Calculated properties

Compound, Space group, Case, Theory, Remark, Result
In4Al4As3Sb5, Cm, "neutral Sb-on-As antisite (site 1 of 2), 32-atom cell", HLE16, -, calculated width of the largest electronic gap close to E_F 0.447 eV; calculated ε(lowest unoccupied) − ε(highest occupied) 0.447 eV
Zr3FeCu, C2/m, "(100) surface, 11.8 Å film", r2SCAN+rVV10, doubtful: it includes the strain energy of another functional's geometry, surface energy σ 2.00 J m-2
BaCoSi, No. 129, "(100) slab, 3.9 Å thick", r2SCAN+rVV10, -, magnetic moment per atom 0.11 μ_B/atom
RbAu3Si, No. 160, "(11-20) slab, 10.2 Å thick", TASK, -, electron affinity 3.16 eV
Cd2SeTe, No. 26, -, evGW0@PBEsol, -, calculated width of the largest electronic gap close to E_F 1.060 eV; calculated ε(lowest unoccupied) − ε(highest occupied) 1.060 eV
EuHg3, No. 194, "(0001) slab, 7.6 Å thick", GGA-PBEsol, not the ground state; doubtful, DOS within ~0.2 eV of E_F 1.051 states/eV per atom
Mg2Hf2Pt4SbAs3, No. 5, -, r²SCAN, -, mixing enthalpy with respect to I-42d MgHfPt2Sb2 and I-42d MgHfPt2As2 12.88 meV per atom
ScAu5, P-62m, "Cu substituting for Au (next to 10 Au and 2 Sc), 1 in 30", GGA-PBEsol, -, ΔE_sub 0.17 eV